We ran r2SCAN on the (010) facet of Cu$_2$SiTeS$_2$ (Cmc2$_1$) and found that its γ$_{surf}$ is 0.31 J m-2.